Computed values

[DFT (r2SCAN)] K2VO2(PO4) (P21/c): 3p-projected electron count per K site in the occupied bands = 6.0, centre of gravity of the occupied K 3p states with respect to the top of the valence band = -10.71 eV, 3d-projected electron count per V site in the occupied bands = 3.0, centre of gravity of the occupied V 3d states with respect to the top of the valence band = -2.62 eV, 3p-projected electron count per P site in the occupied bands = 1.0, centre of gravity of the occupied P 3p states with respect to the top of the valence band = -4.49 eV
[DFT (r2SCAN)] NaZn2BO4 (I-42m): 3d-projected electron count per Zn site in the occupied bands = 9.9, centre of gravity of the occupied Zn 3d states with respect to the top of the valence band = -4.65 eV, 2p-projected electron count per B site in the occupied bands = 1.0, centre of gravity of the occupied B 2p states with respect to the top of the valence band = -5.23 eV, 2p-projected electron count per O site in the occupied bands = 5.2, centre of gravity of the occupied O 2p states with respect to the top of the valence band = -3.04 eV
[r2SCAN+U+rVV10] CsKMn2Cl6 (C2/c): 3p-projected electron count per Cl site in the occupied bands = 5.7, centre of gravity of the occupied Cl 3p states with respect to the top of the valence band = -1.57 eV
[r2SCAN+rVV10] C24H32Cl4N8O2Pt (P-1): average Bader volume of N = 13.7 Å^3, average Bader volume of H = 5.9 Å^3, average Bader volume of Pt = 13.7 Å^3, average Bader volume of C = 9.8 Å^3, average Bader volume of O = 12.0 Å^3, average Bader volume of Cl = 30.5 Å^3
[DFT (r2SCAN)] UCr5P3 (P21/m): maximum local spin magnetic moment μ_spin within a sphere = 2.87 μB
[DFT (r2SCAN)] Mg6Ir2Zn (P42/mnm): unscreened plasma energy of the conduction electrons = 3.87 eV, lowest principal unscreened plasma frequency = 3.40 eV, lowest plasmon frequency = 14.77 eV, −ε1/ε2 at 633 nm = 0.35, solar-weighted absorptance of an optically thick sample = 36 %, daylight transmittance of a 10 nm film = 29 %
[DFT (r2SCAN)] FeNi14Ge (Amm2): μ_0M_s = 0.81 T, degree of spin polarisation at the Fermi energy = -71 %
[DFT (r2SCAN)] cubic Laves phase TiBe2: relative change in magnetic moment per unit volumetric strain, (dM/M)/(dV/V) = 0.37, hydrostatic bulk modulus = 128 GPa
[r2SCAN+rVV10] Rb2SnTe3 (P-1): Bader partial charge averaged over Rb sites = 0.80 e, Bader partial charge averaged over Sn sites = 0.79 e, Bader partial charge averaged over Te sites = -0.80 e
[DFT (r2SCAN)] CsZnRuF6 (Imma): average Bader volume of Cs = 38.1 Å^3, average Bader volume of Zn = 8.4 Å^3, average Bader volume of Ru = 12.4 Å^3, average Bader volume of F = 14.2 Å^3
[DFT (r2SCAN)] NaTlBaO3 (C2/c): electron effective mass mn* (density of states) = 0.39 m_0, electron effective density of states (Nc) at 300 K = 6.1e+18 cm^-3, CB1–CB2 separation = 2.18 eV, hole eff. mass = 2.9 m_0, hole density-of-states effective mass = 5.9 m_0, effective density of states in the valence band at 300 K = 3.6e+20 cm^-3
[DFT (r2SCAN)] Y3NbO7 (P-1): shear modulus G = 85.3 GPa, elastic modulus = 218 GPa, Poisson ratio (ν) = 0.28, density = 5.37 g/cm3, hydrostatic bulk modulus = 160 GPa, universal anisotropy index (5G_V/GR + KV/KR − 6) = 0.22; vs experimental value: Y3NbO7 (Fm-3m): Young's modulus 236 GPa
[r2SCAN+U] Li2Cr(PO4)2 (Cc): principal EFG component Vzz at the Cr site = -6.62 ×10²¹ V/m², η of the EFG at Cr = 0.77, absolute value of eQV_zz/h at the chromium nucleus = 24.0 MHz, Cr NQR frequency ν_NQR (highest line) = 13.1 MHz
[r2SCAN+rVV10] K6Si2OS6 (P21/c): shear modulus G = 15.0 GPa, elastic modulus = 37.6 GPa, Poisson ratio (ν) = 0.26, density = 2.14 g/cm3, hydrostatic bulk modulus = 25.0 GPa, universal anisotropy index (5G_V/GR + KV/KR − 6) = 0.36
[DFT (r2SCAN)] La12Si5Bi (Immm): 6s-projected electron count per Bi site in the occupied bands = 1.6, occupied Bi 6s band center relative to the Fermi level = -10.93 eV, 6p-projected electron count per Bi site in the occupied bands = 3.7, occupied Bi 6p band center relative to the Fermi level = -2.54 eV
[r2SCAN+U+rVV10] InTi2Br8 (C2/m): energy above hull (E_hull) = 176 meV per atom, density = 3.70 g/cm3